First-principles data

Formula	Symmetry	System	Theory	Remark	Result
monoclinic gallium oxide	-	(Ca_Ga + V_O) complex, on the O site with 3 Ga neighbours at a mean 1.91 Å and the Ga site with 6 O neighbours at a mean 2.00 Å, net spin 0 μB at charge +1 and 1 μB at charge 0	DD-r2SCAN	one charge is never the lowest (negative U); one vibration describes it poorly; the host also self-traps holes; from an extrapolated curve; such barriers missed their lab check, and real ones can be far lower	Marcus capture barrier (hole capture at charge 0) 0.37 eV
zincblende gallium arsenide	F-43m, no. 216	Rh_Ga defect, net spin 1 μB at charge +1 and 2 μB at charge 0	r2SCAN meta-GGA	the spin is unsure; such barriers missed their lab check, and real ones can be far lower	Marcus capture barrier (electron capture at charge +1) 0.66 eV; Marcus capture barrier (hole capture at charge 0) 0.10 eV
4H-silicon carbide	-	(C_Si + V_Si) complex, on the hexagonal site of Si and the quasi-cubic site of Si, net spin 2 μB at charge -2 and 1 μB at charge -3	HSE06 hybrid DFT	the spin is unsure; such barriers missed their lab check, and real ones can be far lower	Marcus capture barrier (electron capture at charge -2) 0.00 eV
wurtzite zinc oxide	-	(Ag_Zn + V_Zn) complex, net spin 2 μB at charge +1 and 1 μB at charge 0	DD-r2SCAN	the spin is unsure; the carrier changes its orbital on the way; such barriers missed their lab check, and real ones can be far lower	Marcus capture barrier (hole capture at charge 0) 0.00 eV
rutile titanium dioxide	-	Au_Ti defect, net spin 0 μB at charge +1 and 1 μB at charge 0	HISS	one charge is never the lowest (negative U); depends on the cell's size; a lower state was found; such barriers missed their lab check, and real ones can be far lower	Marcus capture barrier (electron capture at charge +1) 0.12 eV
α-alumina	-	Zn_Al defect, net spin 1 μB at charge 0 and 0 μB at charge -1	HISS	the carrier changes its orbital on the way; such barriers missed their lab check, and real ones can be far lower	Marcus capture barrier (hole capture at charge -1) 0.00 eV
HfZrO4 (HZO)	Pc, no. 7	Ag_Hf defect, net spin 1 μB at charge 0 and 0 μB at charge -1	DD-r2SCAN	the host also self-traps holes; such barriers missed their lab check, and real ones can be far lower	Marcus capture barrier (hole capture at charge -1) 0.03 eV
A-type lanthanum oxide	-	C_O defect, net spin 0 μB at charge +4 and 1 μB at charge +3, in a metastable form at charge +4	HISS	one charge is never the lowest (negative U); such barriers missed their lab check, and real ones can be far lower	Marcus capture barrier (electron capture at charge +4) 0.30 eV
zincblende gallium phosphide	F-43m, no. 216	Ga_i defect, net spin 0 μB at charge +1 and 1 μB at charge 0	r2SCAN meta-GGA	one charge is never the lowest (negative U); other motions may carry the capture; one vibration describes it poorly; from an extrapolated curve; such barriers missed their lab check, and real ones can be far lower	Marcus capture barrier (hole capture at charge 0) 0.31 eV
monoclinic hafnium oxide	P21/c, no. 14	(Sn_Hf + H_i) complex, net spin 0 μB at charge +1 and 1 μB at charge 0	r2SCAN meta-GGA	one charge is never the lowest (negative U); the host also self-traps holes; from an extrapolated curve; such barriers missed their lab check, and real ones can be far lower	Marcus capture barrier (hole capture at charge 0) 1.50 eV
wurtzite GaN	P63mc	Ca on Ga's site next to a vacancy of Ga, net spin 2 μB at charge +2 and 1 μB at charge +1	HISS	the same atoms are lower as another defect; such barriers missed their lab check, and real ones can be far lower	Marcus capture barrier (electron capture at charge +2) 1.79 eV; classical capture barrier from the configuration-coordinate curves (hole capture at charge +1) 0.00 eV; Marcus capture barrier (hole capture at charge +1) 0.00 eV
baddeleyite (zirconia)	-	Tc_Zr defect, net spin 2 μB at charge +1 and 3 μB at charge 0	HSE06 hybrid DFT	such barriers missed their lab check, and real ones can be far lower	Marcus capture barrier (electron capture at charge +1) 0.64 eV
cubic Y2O3	Ia-3	Si on Y's site, on the Y site with 6 O neighbours at a mean 2.28 Å, net spin 1 μB at charge +2 and 0 μB at charge +1	DD-r2SCAN	the host also self-traps holes; such barriers missed their lab check, and real ones can be far lower	Marcus capture barrier (hole capture at charge +1) 0.00 eV
β-silicon nitride	P63/m, no. 176	C_Si defect, net spin 0 μB at charge -2 and 1 μB at charge -3	r2SCAN meta-GGA	one charge is never the lowest (negative U); other motions may carry the capture; one vibration describes it poorly; from an extrapolated curve; such barriers missed their lab check, and real ones can be far lower	Marcus capture barrier (hole capture at charge -3) 0.76 eV
alpha-quartz silica	-	(Zr_Si + H_i) complex, net spin 0 μB at charge +1 and 1 μB at charge 0	HSE06 hybrid DFT	one charge is never the lowest (negative U); such barriers missed their lab check, and real ones can be far lower	Marcus capture barrier (electron capture at charge +1) 0.12 eV
sphalerite (zinc sulfide)	-	S_Zn defect, net spin 1 μB at charge +1 and 0 μB at charge 0	r2SCAN meta-GGA	other motions may carry the capture; the carrier changes its orbital on the way; one vibration describes it poorly; from an extrapolated curve; such barriers missed their lab check, and real ones can be far lower	Marcus capture barrier (electron capture at charge +1) 1.53 eV
rocksalt magnesium oxide	-	Ti_Mg defect, net spin 1 μB at charge +1 and 2 μB at charge 0	HISS	the carrier changes its orbital on the way; such barriers missed their lab check, and real ones can be far lower	Marcus capture barrier (electron capture at charge +1) 0.17 eV
h-boron nitride	-	Mg_B defect, net spin 1 μB at charge 0 and 0 μB at charge -1	DD-r2SCAN	it has rearranged away from the named sites; such barriers missed their lab check, and real ones can be far lower	Marcus capture barrier (hole capture at charge -1) 0.97 eV
diamond cubic silicon	-	(Sb_Si + Sb_Si) complex, net spin 0 μB at charge +2 and 1 μB at charge +1	HISS	the pair isn't bound at some charges; depends on the cell's size; such barriers missed their lab check, and real ones can be far lower	Marcus capture barrier (electron capture at charge +2) 1.06 eV
c-indium oxide	-	Re_In defect, on the In site with 6 O neighbours at a mean 2.18 Å, net spin 2 μB at charge +2 and 3 μB at charge +1, in a metastable form at charge +2	DD-r2SCAN	such barriers missed their lab check, and real ones can be far lower	Marcus capture barrier (electron capture at charge +2) 0.05 eV
cubic diamond (carbon)	-	Cl_C defect, net spin 3 μB at charge 0 and 2 μB at charge -1	HISS	the spin is unsure; such barriers missed their lab check, and real ones can be far lower	Marcus capture barrier (electron capture at charge 0) 0.48 eV
tetragonal strontium titanate	I4/mcm, no. 140	Tc_Ti defect, net spin 0 μB at charge +3 and 1 μB at charge +2	HSE06 hybrid DFT	the carrier changes its orbital on the way; depends on the cell's size; may include a distortion of the host itself; such barriers missed their lab check, and real ones can be far lower	Marcus capture barrier (electron capture at charge +3) 0.45 eV; classical capture barrier from the configuration-coordinate curves (hole capture at charge +2) 0.02 eV; Marcus capture barrier (hole capture at charge +2) 0.02 eV
ZB indium phosphide	-	Pd_In defect, net spin 3 μB at charge 0 and 2 μB at charge -1	r2SCAN meta-GGA	the spin is unsure; such barriers missed their lab check, and real ones can be far lower	Marcus capture barrier (electron capture at charge 0) 0.20 eV; Marcus capture barrier (hole capture at charge -1) 0.27 eV